{"formula": "GaN", "case": "Ga-site B paired with a Be interstitial, charge 0, C1 but nearly Cs symmetry, local vibrational mode: the 5th highest of 13, shared by the defect's Be and B", "xc": "r2SCAN meta-GGA", "Δω_harm (¹¹B→¹⁰B at defect B) [cm⁻¹]": 6.8, "Δω_harm (¹⁴N → ¹⁵N at an N site 1.65 Å from the defect Be) [cm⁻¹]": -6.5}